Simulation summary

| crystal | symmetry | system | functional | remark | formation energy [eV per atom] |
|---|---|---|---|---|---|
| Al4 Co2 Nb1 Ru3 | P4mm | - | PBEsol | - | -0.5 |
| B2 Ni3 Pt2 | C2/m | - | HSE06 | doubtful: it includes the strain energy of another functional's geometry | -0.2 |
| Cu3AgCd2Si2Te8 | C2 | - | PBEsol | - | -0.1 |
| Ir4 Pb3 Sn1 | Imm2 | - | MACE-MPA-0 (machine-learned potential) | - | 0.1 |
| Bi2 Cu2 O2 S1 Se1 | P4mm | isolated sheet, 1L | SOGGA | doubtful: it includes the strain energy of another functional's geometry | -0.5 |
| Ag1 Fe1 Zr4 | P4/mcc | - | AM05 | doubtful: it includes the strain energy of another functional's geometry | -0.1 |
| Br1 Cl1 O2 Sc2 | Pmm2 | - | SevenNet-0+D3(BJ) (machine-learned potential) | - | -3.0 |
| Ge1 Mo2 Si7 V2 | Cm | - | PET-OMat-S (machine-learned potential) | - | -0.4 |